DFT results

When vanadium sesquioxide in Iba2 is calculated with r2SCAN+U, the energy separation to the next valence band of the same spin is 0.01 eV.
We ran r2SCAN on AgLiNpO5 in C2/c and found that its energy separation to the next valence band of the same spin is 0.16 eV.
When LiTi2O4 in C2/m is calculated with r2SCAN+U, the energy separation to the next valence band of the same spin is 0.01 eV.
We ran r2SCAN+U on FeO4SiZn in Cmcm and found that its energy separation to the next valence band of the same spin is 1.18 eV.